DFT results

PBE predicts that tetragonal Cu₂Mn₂AsSb (space group #99) (remark: not the ground state) has a net magnetic moment μ of 1.2 μ_B/atom.
PBE+U predicts that hexagonal Ba₂SrCo₃O₆ (space group #182) has a net magnetic moment μ of 0.0 μ_B/atom.
r²SCAN gives orthorhombic Ag₅MnO₄ (space group #31) a net magnetic moment μ of 0.4 μ_B/atom.
PBE predicts that hexagonal ZrFe₆Ge₆ (space group #191) (under +3% shear between [11̄00] and [112̄0]) has a net magnetic moment μ of 0.9 μ_B/atom.
PBEsol predicts that cubic Mn₃Ga (space group #221) has a net magnetic moment μ of 1.1 μ_B/atom. Experimentally, Mn3Ga (D022, I4/mmm) has a saturation moment per atom of 0.26 μB.
PBE gives tetragonal PdFeCo (space group #107) (at the lattice parameters of MnFeCo) a net magnetic moment μ of 1.4 μ_B/atom.
PBE gives orthorhombic CoPd₂Ni₃ (space group #38) a net magnetic moment μ of 0.8 μ_B/atom.
PBEsol gives monoclinic FeNiO₂ (space group #12) (under uniaxial strain of -0.75% in the [010] direction) a net magnetic moment μ of 0.0 μ_B/atom.